Relaxed structures from a DFT study of As on Ge's site next to S on Ge's site in Ge (Fd-3m); at the measured lattice

They can include metastable forms, forms that only their symmetry keeps from distorting, and reference structures, such as a clean host or a free molecule. Many lattices were held, and may come from another functional. Learned potentials proposed many of the starting structures, and made any amorphous part.

A supercell with the defect (1 As, 214 Ge and 1 S atoms, charge +1), relaxed in r2SCAN:
216
Lattice="-16.9712 0.0001 0 -0.0001 16.9732 0 0 0 -16.9735" pbc="T T T"
Ge -16.281 0.7 -16.28
Ge -10.613 0.701 -16.269
Ge -13.437 3.518 -16.251
Ge -7.784 3.53 -16.26
Ge -2.118 3.533 -16.26
Ge -16.266 6.356 -16.266
Ge -4.948 6.367 -16.256
Ge -13.44 9.178 -16.275
Ge -7.782 9.197 -16.26
Ge -2.127 9.189 -16.265
Ge -16.275 12.012 -16.273
Ge -10.615 12.006 -16.28
Ge -4.96 12.021 -16.266
Ge -13.458 14.829 -16.3
Ge -2.137 14.847 -16.275
Ge -7.797 14.851 -16.251
Ge -4.966 0.706 -16.248
Ge -10.608 6.349 -16.248
Ge -0.704 2.115 -14.852
Ge -14.849 4.943 -14.852
Ge -3.533 4.947 -14.851
Ge -12.021 7.778 -14.852
Ge -6.368 7.782 -14.851
Ge -0.713 7.768 -14.856
Ge -14.863 10.585 -14.866
Ge -9.199 10.612 -14.852
Ge -3.547 10.603 -14.856
Ge -12.065 13.396 -14.896
Ge -6.372 13.438 -14.852
Ge -0.731 13.424 -14.866
Ge -14.891 16.223 -14.896
Ge -3.538 16.266 -14.852
Ge -12.042 2.073 -14.834
Ge -6.389 2.124 -14.826
Ge -9.191 4.926 -14.826
Ge -9.241 16.245 -14.834
Ge -13.469 0.604 -13.469
Ge -13.456 11.992 -13.455
Ge -16.295 14.832 -13.455
Ge -10.711 14.818 -13.469
Ge -7.808 0.666 -13.411
Ge -2.123 0.704 -13.438
Ge -16.249 3.517 -13.436
Ge -10.648 3.507 -13.411
Ge -4.949 3.537 -13.429
Ge -13.442 6.365 -13.442
Ge -7.778 6.366 -13.429
Ge -2.118 6.354 -13.432
Ge -16.275 9.18 -13.439
Ge -10.61 9.192 -13.438
Ge -4.961 9.198 -13.432
Ge -7.798 12.038 -13.436
Ge -2.136 12.012 -13.439
Ge -4.95 14.845 -13.442
Ge -14.89 13.397 -12.064
Ge -14.831 2.07 -12.043
Ge -3.527 2.126 -12.023
Ge -9.094 2.22 -11.995
Ge -0.692 4.94 -12.024
Ge -12.017 4.972 -12.019
Ge -6.32 4.995 -12.024
Ge -14.849 7.778 -12.024
Ge -9.188 7.788 -12.023
Ge -3.523 7.792 -12.025
Ge -12.027 10.605 -12.03
Ge -6.375 10.623 -12.024
Ge -0.716 10.6 -12.031
Ge -3.538 13.438 -12.024
Ge -9.244 13.456 -12.043
As -11.989 16.298 -11.997
Ge -6.343 16.27 -12.019
Ge -0.711 16.26 -12.03
Ge -13.465 14.822 -10.708
Ge -16.271 0.701 -10.611
Ge -4.937 0.714 -10.6
Ge -13.41 3.504 -10.647
Ge -2.115 3.537 -10.606
Ge -7.702 3.613 -10.571
Ge -16.248 6.349 -10.608
Ge -10.6 6.378 -10.6
Ge -4.923 6.392 -10.596
Ge -13.438 9.192 -10.61
Ge -7.777 9.2 -10.606
Ge -2.119 9.196 -10.606
Ge -16.279 12.008 -10.614
Ge -10.613 12.016 -10.611
Ge -4.966 12.039 -10.608
Ge -2.123 14.849 -10.61
Ge -7.811 14.877 -10.647
S -10.147 1.168 -10.144
Ge -6.329 2.141 -9.179
Ge -0.705 2.12 -9.196
Ge -14.823 4.923 -9.194
Ge -9.174 4.986 -9.179
Ge -3.518 4.961 -9.19
Ge -12.021 7.788 -9.191
Ge -6.354 7.797 -9.19
Ge -0.693 7.776 -9.198
Ge -14.85 10.611 -9.201
Ge -9.194 10.611 -9.196
Ge -3.54 10.623 -9.198
Ge -0.704 13.437 -9.201
Ge -12.041 13.455 -9.243
Ge -6.392 13.464 -9.194
Ge -14.832 16.246 -9.243
Ge -3.528 16.267 -9.191
Ge -11.994 2.222 -9.089
Ge -9.094 16.294 -9.09
Ge -13.413 0.665 -7.805
Ge -2.116 0.708 -7.776
Ge -16.259 3.53 -7.783
Ge -4.926 3.551 -7.763
Ge -13.428 6.363 -7.779
Ge -7.763 6.39 -7.763
Ge -2.108 6.371 -7.773
Ge -16.261 9.195 -7.782
Ge -10.607 9.199 -7.776
Ge -4.944 9.208 -7.773
Ge -13.436 12.036 -7.795
Ge -7.785 12.028 -7.783
Ge -2.12 12.026 -7.782
Ge -16.251 14.851 -7.795
Ge -10.65 14.874 -7.805
Ge -4.952 14.859 -7.779
Ge -7.703 0.751 -7.704
Ge -10.563 3.612 -7.704
Ge -14.824 2.123 -6.39
Ge -3.519 2.127 -6.355
Ge -6.354 4.961 -6.356
Ge -0.693 4.954 -6.362
Ge -14.848 7.779 -6.373
Ge -9.188 7.797 -6.355
Ge -3.529 7.786 -6.364
Ge -12.021 10.622 -6.377
Ge -6.361 10.623 -6.362
Ge -0.708 10.607 -6.372
Ge -14.85 13.437 -6.373
Ge -3.537 13.439 -6.373
Ge -9.191 13.463 -6.39
Ge -0.694 16.266 -6.377
Ge -9.175 2.139 -6.329
Ge -12.018 4.994 -6.324
Ge -12.019 16.268 -6.342
Ge -6.321 16.269 -6.324
Ge -16.249 0.706 -4.963
Ge -13.428 3.535 -4.951
Ge -13.433 9.195 -4.961
Ge -16.268 12.019 -4.958
Ge -10.609 12.037 -4.963
Ge -7.78 14.86 -4.95
Ge -2.121 14.854 -4.961
Ge -10.601 0.713 -4.936
Ge -4.924 0.718 -4.922
Ge -2.108 3.541 -4.943
Ge -7.763 3.552 -4.924
Ge -16.256 6.366 -4.947
Ge -10.596 6.391 -4.921
Ge -4.942 6.373 -4.941
Ge -7.774 9.207 -4.943
Ge -2.119 9.196 -4.949
Ge -4.949 12.031 -4.947
Ge -13.444 14.843 -4.945
Ge -12.021 2.125 -3.529
Ge -6.354 2.127 -3.519
Ge -0.693 2.121 -3.54
Ge -14.847 4.945 -3.537
Ge -9.187 4.961 -3.519
Ge -3.529 4.953 -3.531
Ge -12.024 7.792 -3.525
Ge -6.362 7.786 -3.531
Ge -0.706 7.778 -3.538
Ge -14.854 10.601 -3.55
Ge -9.193 10.622 -3.54
Ge -3.537 10.609 -3.538
Ge -12.022 13.436 -3.537
Ge -6.37 13.44 -3.537
Ge -0.715 13.433 -3.55
Ge -14.851 16.265 -3.537
Ge -9.189 16.267 -3.529
Ge -3.523 16.264 -3.525
Ge -13.439 0.704 -2.121
Ge -7.778 0.708 -2.114
Ge -2.12 0.708 -2.116
Ge -16.26 3.533 -2.118
Ge -10.606 3.537 -2.114
Ge -4.944 3.541 -2.106
Ge -13.432 6.353 -2.117
Ge -7.774 6.371 -2.106
Ge -2.119 6.365 -2.118
Ge -16.266 9.189 -2.124
Ge -10.607 9.195 -2.116
Ge -4.95 9.196 -2.118
Ge -13.441 12.01 -2.135
Ge -7.782 12.027 -2.117
Ge -2.127 12.021 -2.124
Ge -16.277 14.846 -2.135
Ge -10.611 14.849 -2.121
Ge -4.962 14.855 -2.117
Ge -14.85 2.115 -0.705
Ge -9.195 2.119 -0.705
Ge -3.539 2.122 -0.693
Ge -12.021 4.939 -0.694
Ge -0.707 4.946 -0.709
Ge -6.36 4.954 -0.693
Ge -14.853 7.767 -0.715
Ge -9.193 7.777 -0.693
Ge -3.537 7.778 -0.708
Ge -12.03 10.599 -0.717
Ge -6.369 10.609 -0.709
Ge -0.714 10.601 -0.714
Ge -14.866 13.421 -0.734
Ge -9.2 13.437 -0.705
Ge -3.548 13.434 -0.715
Ge -12.027 16.26 -0.711
Ge -6.376 16.267 -0.694
Ge -0.717 16.258 -0.717
